Calculated properties

We ran r²SCAN on hexagonal ScHf$_{2}$Zn$_{6}$ (space group P6/mmm) and found that its D(E$_{F}$) is 0.51 per eV per atom.
We ran r²SCAN on EuRuB4 (space group Pbam) and found that its D(E$_{F}$) is 0.43 per eV per atom.
We ran r²SCAN on hexagonal Nb$_{5}$CuSn$_{3}$ (space group P6$_{3}$/mcm) and found that its D(E$_{F}$) is 0.50 per eV per atom.
When La4SbP2Se (space group P2/m) is calculated with r²SCAN+rVV10, the D(E$_{F}$) is 0.28 per eV per atom.
We ran r²SCAN on orthorhombic V$_{2}$CuGa (space group Pmmm) and found that its D(E$_{F}$) is 0.46 per eV per atom.
When tetragonal Ac$_{3}$V$_{2}$N$_{6}$ (space group I4/mmm) is calculated with r²SCAN, the D(E$_{F}$) is 0.23 per eV per atom.
When Pd4GeSe8 (space group R-3m) is calculated with r²SCAN, the D(E$_{F}$) is 0.42 per eV per atom.
When orthorhombic NbRu$_{6}$Al$_{5}$ (space group Immm) is calculated with r²SCAN, the D(E$_{F}$) is 0.65 per eV per atom.
We ran r²SCAN on CaIr2Ga3 (space group Cmcm) and found that its D(E$_{F}$) is 0.42 per eV per atom.
When orthorhombic CaNiRh (space group Imma) is calculated with r²SCAN, the D(E$_{F}$) is 0.60 per eV per atom.
When monoclinic La$_{3}$Zn$_{7}$Ga$_{4}$ (space group C2/m) is calculated with r²SCAN, the D(E$_{F}$) is 0.27 per eV per atom.
We ran r²SCAN on rhombohedral Ba$_{3}$Au$_{2}$ (space group R$\bar{3}$c) and found that its D(E$_{F}$) is 0.64 per eV per atom.